At the LDA+U level, Ni2BrCl3 (P1) (P1 order with 36% unlike pairs) (remark: doubtful: it includes the strain energy of another functional's geometry) shows an energy per atom referenced to the P1-ordered phase with 50% unlike pairs of -0.014 meV/atom.

According to PBEsol+D3(BJ), ZnIn3AsSe4 (P1) (ordering with P1 symmetry, 44% of pairs unlike) (remark: doubtful: it includes the strain energy of another functional's geometry) has an energy per atom referenced to the P1-ordered phase with 50% unlike pairs of 5.014 meV/atom.

According to GGA-PBEsol, ZnGa2SeTe3 (C2) has an energy per atom referenced to the P1-ordered phase with 50% unlike pairs of -0.873 meV/atom.

At the Hartree-Fock level, ZnIn3AsTe4 (P1) (ordering with P1 symmetry, 44% of pairs unlike) (remark: doubtful: it includes the strain energy of another functional's geometry) shows an energy per atom referenced to the P1-ordered phase with 50% unlike pairs of 4.733 meV/atom.

According to DFT-LDA, BaAu2SiS3Se (C2) (ordering with C2 symmetry, 50% of pairs unlike) (remark: doubtful: it includes the strain energy of another functional's geometry) has an energy per atom referenced to the P1-ordered phase with 50% unlike pairs of -1.384 meV/atom.

At the SCAN+rVV10 level, Fe4As3PSe4 (P-1) (P-1 order with 40% unlike pairs) (remark: doubtful: it includes the strain energy of another functional's geometry) shows an energy per atom referenced to the P1-ordered phase with 50% unlike pairs of -0.748 meV/atom.

At the SCAN0 level, MgGa2Se3Te (C2) (remark: doubtful: it includes the strain energy of another functional's geometry) shows an energy per atom referenced to the P1-ordered phase with 50% unlike pairs of 8.045 meV/atom.

At the AM05 level, Cu3AgAl3 (P1) (ordering with P1 symmetry, 42% of pairs unlike) (remark: doubtful: it includes the strain energy of another functional's geometry) shows an energy per atom referenced to the P1-ordered phase with 50% unlike pairs of 1.611 meV/atom.